Interstitial N (N<sub>i</sub>) in glassy Sc<sub>40</sub>O<sub>60</sub> (at.%) was studied in HSE06 (remark: this method failed its lab check; a learned potential made the glass), where its std. dev. of the +1/-3 charge transition level (above VBM, over sites) equals 0.09 eV.

glassy 90SiO<sub>2</sub>·10MgO was studied in r²SCAN+rVV10 (remark: a learned potential made the glass; this method failed its lab check; its conductivities tend to be low), where its 600 K thermal conductivity by the Allen-Feldman (AF) method equals 1.19 W/(m K).